Calculated properties

HCOO on Mo(110) with 1.7 preadsorbed (CH3)3CN per nm², 1.75 nm² surface supercell by r²SCAN+rVV10//rev-vdW-DF2 (remark: the same calculation in rev-vdW-DF2 missed its lab check on clean surfaces) → formation energy w.r.t. H2O(g) + CH4(g) + H2(g) -0.24 eV
hydrogen adatom on CH3-precovered ruthenium (10-15) (7.4 × 10¹⁴ CH3 per cm²), 1.35 nm² surface supercell by rev-vdW-DF2 (remark: this method missed its lab check on clean surfaces) → formation energy with H2(g) as the reference state -0.42 eV, E_ads − E_ads(clean surface), positive if weaker 0.22 eV
CH2OH adsorbed on Rh(111) precovered with 11.9 F per nm², 1.01 nm² cell by r²SCAN+rVV10//rev-vdW-DF2 (remark: the same calculation in rev-vdW-DF2 missed its lab check on clean surfaces; includes a transfer of charge that depends on the cell, and is probably overstated; the slab's lower magnetic state isn't used) → formation energy w.r.t. CH4(g) + H2O(g) + H2(g) 0.04 eV
(ethylcyclopentadienyl)(cyclo[CH2CHCHCHCHCH])Ir fragment on Ir(100) by optB88-vdW//rev-vdW-DF2 (remark: the same calculation in rev-vdW-DF2 missed its lab check; an adsorbate's ring lies on the surface, and has nearly left its metal) → formation energy, ΔE_form, using solid Ir, CH4 gas and H2 gas as references 9.38 eV
CCHC(CC)CC adsorbate on the Al/Ru-terminated RuAl(110) facet by rev-vdW-DF2 (remark: this method missed its lab check) → reaction energy of formation from gaseous CH4 and gaseous H2 9.90 eV
interstitial C near the interface of nitrided SiO2 on the polar faces of 4H-SiC, 1.8 Å into the amorphous SiO2 from interface 1, the Si face, (0001), of 4H-SiC against nitrided SiO2, bonded to 1 C + 1 H at charge +2, bonded to 1 C + 2 Si at charge -2, Fermi level at the VBM of 4H-SiC, against graphite by HSE06 (remark: one site in one model; not checked against measurements) → ΔEf, charge state -1 3.53 eV